## NiAuSi2 [Pmn21]
PET-OMat-S (machine-learned potential) results
lowest optical-branch frequency at the BZ center (negative for an imaginary mode): 44.14 cm⁻¹

## NaAgSe [P4/nmm], +0.75% biaxial strain in the (001) plane
LDA results
lowest optical-branch frequency at the BZ center (negative for an imaginary mode): 57.37 cm⁻¹

## Nb2WCrN4 [Amm2]
PET-OMat-S (machine-learned potential) results
lowest optical-branch frequency at the BZ center (negative for an imaginary mode): 116.4 cm⁻¹

## zinc blende InP [F-43m, #216], +2% biaxial strain in the (001) plane
LDA results
lowest optical-branch frequency at the BZ center (negative for an imaginary mode): 297.8 cm⁻¹